Simulation summary

Compound	Symmetry	Method	Result
GeTaS₃	Pnma	r²SCAN+rVV10	average Ge Bader charge 0.91 e; average Ta Bader charge 1.94 e; average S Bader charge -0.95 e
C₄₀H₂₄S₂	P1̄	r²SCAN+rVV10	average C Bader charge -0.05 e; average H Bader charge 0.06 e; average S Bader charge 0.26 e
FrBiTe₂	R3̄m	r²SCAN+rVV10	average Fr Bader charge 0.75 e; average Bi Bader charge 0.89 e; average Te Bader charge -0.82 e
YPd5Ge	P4/mmm	r2SCAN	average Y Bader charge 1.74 e; average Pd Bader charge -0.45 e; average Ge Bader charge 0.50 e